DFT results

DFT (PBEsol) run on W (Im-3m), ordered alloy with Te on 1 of 16 W sites, neutral W15Te cell of symmetry Pm-3m finished: mean lattice constant a (of the host's cell) = 3.168 Å